Computed values

- Ag2Li (P2/m), +1.5% uniaxial strain along [010]: SevenNet-l3i5 (machine-learned potential) strain energy per atom 0.410 meV atom⁻¹, σ_uniaxial (tensile > 0) 0.488 GPa
- Co11Ti5 (P4mm), +1.6% biaxial strain in the (100) plane: PET-OMat-S (machine-learned potential) strain energy per atom 3.262 meV atom⁻¹, average in-plane stress (tensile positive) 2.698 GPa
- AlGa2P3 (P3m1), -1% uniaxial strain along [0001]: LDA strain energy per atom 1.028 meV atom⁻¹, σ_uniaxial (tensile > 0) -1.592 GPa
- O6PbSn2Sr (I-42m), -1.5% uniaxial strain along [110]: SevenNet-0 (machine-learned potential) strain energy per atom 1.839 meV atom⁻¹, σ_uniaxial (tensile > 0) -2.849 GPa
- Li2GaAlO4 (Pc), +1% biaxial strain in the (001) plane: PBEsol strain energy per atom 0.843 meV atom⁻¹, average in-plane stress (tensile positive) 1.614 GPa
- BaHgPb (C2/m), +3% biaxial strain in the (001) plane: PBE strain energy per atom 10.62 meV atom⁻¹, average in-plane stress (tensile positive) 1.520 GPa
- Co2NiO4Pd (P2/m), -1.5% biaxial strain in the (100) plane: CHGNet 0.3.0 (machine-learned potential) strain energy per atom 2.187 meV atom⁻¹, average in-plane stress (tensile positive) -2.401 GPa
- BrClLi6O2 (P4/mmm), +1% biaxial strain in the (001) plane: PBEsol strain energy per atom 0.758 meV atom⁻¹, average in-plane stress (tensile positive) 1.047 GPa
- MoS2Te2W (P3m1), -0.75% biaxial strain in the (0001) plane: SevenNet-0+D3(BJ) (machine-learned potential) strain energy per atom 1.353 meV atom⁻¹, average in-plane stress (tensile positive) -1.477 GPa
- MgO2Zn (Cm), -1% biaxial strain in the (100) plane: r2SCAN strain energy per atom 1.542 meV atom⁻¹, average in-plane stress (tensile positive) -2.139 GPa
- MoTaW (Fmm2), -1.5% biaxial strain in the (001) plane: MACE-MPA-0 (machine-learned potential) strain energy per atom 11.39 meV atom⁻¹, average in-plane stress (tensile positive) -7.461 GPa
- NbP2Ta (Imm2), +1.5% biaxial strain in the (001) plane: PBEsol strain energy per atom 7.840 meV atom⁻¹, average in-plane stress (tensile positive) 5.537 GPa
- C2HfZr (R-3m), -1.5% biaxial strain in the (0001) plane: PET-OMAD-S (machine-learned potential) strain energy per atom 7.464 meV atom⁻¹, average in-plane stress (tensile positive) -6.688 GPa
- GeNi2Si (Pmc2_1), +1.5% biaxial strain in the (001) plane: PBE (remark: doubtful: it includes the strain energy of another functional's geometry) strain energy per atom -4.551 meV atom⁻¹
- Cd3Mg3SeTe5 (P3m1), +3.6% biaxial strain in the (10-10) plane: PET-MAD-S 1.6 (machine-learned potential) strain energy per atom 15.49 meV atom⁻¹, average in-plane stress (tensile positive) 2.061 GPa
- GeSi7 (R3m), -2.25% biaxial strain in the (0001) plane, other dimensions held: MACE-MPA-0 (machine-learned potential) strain energy per atom 14.64 meV atom⁻¹, average in-plane stress (tensile positive) -5.281 GPa